- Cd2MgS3 (P3m1): PET-OMAD-S (machine-learned potential) (remark: without LO-TO splitting) highest optical phonon frequency at Γ 352 1/cm